MnP-type MoAs (110) (Pnma), film 8.9 angstroms in thickness by PET-MAD-S 1.6 (machine-learned potential) → surface energy 2.0 J/m2
PrNi2B2C (I4/mmm), (100) surface, 7.2 Å film by GGA-PBEsol → net moment 0.4 μB/atom
Cu3Ge (P-6m2), neutral O interstitial, 36-atom cell by GGA-PBEsol → largest shift of a host atom 0.240 Å
reidite (ZrSiO4) (I4_1/a), (001)-oriented surface, film 10.6 angstroms in thickness by HSE → electron affinity 2.9 eV
TiSiGe (100) (Fdd2), film 3.7 angstroms in thickness by MACE-MPA-0 (machine-learned potential) → surface energy 1.5 J/m2
Cd2PI (11-20) (R3m), film 8.7 angstroms in thickness by HSE06@PBE → ionization energy 5.8 eV
InGaAlN3 (P3m1), cadmium at the indium position (Cd_In) (site 1 of 2), site fraction 1/6 by GGA-PBE → calculated widest gap near the Fermi level 0.749 eV, calculated gap between filled and empty levels 0.000 eV
ε-In2S3, neutral copper interstitial defect (Cu_i), 30-atom supercell by GGA-PBEsol → largest shift of a host atom 0.292 Å
HfZrZn (110) (I4mm), film 4.5 angstroms in thickness by GGA-PBE (remark: doubtful: it includes the strain energy of another functional's geometry) → surface energy 1.7 J/m2
Al2GaP2As (11-20) (P3m1), film 5.9 angstroms in thickness by HSE06@PBE → calculated smallest direct gap 1.264 eV
α-PbO2-type SnO2 (001) (Pbcn), film 5.3 angstroms in thickness by GGA-PBEsol → electron affinity 6.4 eV; vs lab value: SnO2 (P42/mnm): electron affinity = 4.8 eV
RbZn4As3 (P4/mmm), Cs substituting for Rb, 1 in 4 by DFT-LDA (remark: doubtful: it includes the strain energy of another functional's geometry) → substitution energy -0.1 eV
Ti4NbN5 (001) (Immm), film 15.0 angstroms in thickness by GGA-PBEsol → mean distance to the nearest neighbour 2.052 Å, distance between the film's outermost nuclei 13.47 Å, shortest distance between two atoms 1.943 Å
SnPbSi4C2Ge4 (Cm) by PET-OMat-S (machine-learned potential) → bulk modulus 76 GPa
Ba2HfZrO6 (P4/mmm), neutral zirconium vacancy (V_Zr), 40 atoms per supercell, pure elements as reference by GGA-PBEsol → defect formation energy 16.8 eV
Ge4NF4Cl (Cm), sheet, 2 layers by DFT-LDA (remark: doubtful) → electron affinity 2.6 eV
AgCuAl2 (110) (Pmmm), film 8.2 angstroms in thickness by GGA-PBEsol → surface energy 1.1 J/m2
InGaBi2, (001) surface slab, thickness ≈ 15 Å by DFT-LDA → work function 4.7 eV
LiSi2N3 (Cmc2_1) by GGA-PBEsol → energy of formation -1.3 eV/atom
Na2Zn (I4/mcm) by PBE+D3(BJ) → density of states within about 0.2 eV of the Fermi level 0.430 states/eV per atom
AlBN2 (010) (Cm), film 5.3 angstroms in thickness by HSE06@PBE → calculated smallest direct gap 3.346 eV
strontiofluorite (SrF2), (110)-oriented surface, film 14.3 angstroms in thickness by PET-MAD-S 1.6 (machine-learned potential) → surface energy 0.7 J/m2; vs lab value: SrF2 (fluorite, Fm-3m): surface energy = 0.26 J/m² (controlled cleavage)
BiSbSTe2 (010) (Pm), film 14.7 angstroms in thickness by r²SCAN → ionization energy 5.0 eV
HfTe2 (P-3m1), nanosheet, 3 ML by DFT-LDA → density of states within about 0.2 eV of the Fermi level 0.298 states/eV per atom